Na2ScCrSe4 (P2/m) (spins up-up-down) was studied in v2-sregTM, where its magnetic moment equals 0.12 μ_B/atom. Within r²SCAN, Sc2Ru3Co intermetallic (R-3m, no. 166) ([0001] axis strained uniaxially by -1%) is found to have a magnetic moment of 0.16 μ_B/atom. the vanadium tin selenide V2Sn3Se10 (P-3m1, no. 164) (P = 4 GPa) was studied in LDA, where its magnetic moment equals 0.15 μ_B/atom. ZrMnNi6 (P4/mmm) was studied in PBEsol, where its magnetic moment equals 0.53 μ_B/atom. Ba2LaRuO6 (R-3) (+2% uniaxial strain along [0001]) was studied in r2SCAN+SOC, where its magnetic moment equals 0.30 μ_B/atom. SmAuGe (Cmc21) (-2% biaxial strain in the (0001) plane) was studied in PBEsol, where its magnetic moment equals 0.00 μ_B/atom. Within r²SCAN, Mo2Ag3Co3 (Amm2) (-1.5% uniaxial strain along [010]) is found to have a magnetic moment of 0.59 μ_B/atom. Within r2SCAN+SOC, Mn3Si (Pm-3n) (remark: doubtful: the run may have ended in a false, metastable or unconverged electronic or spin state) is found to have a magnetic moment of 1.25 μ_B/atom.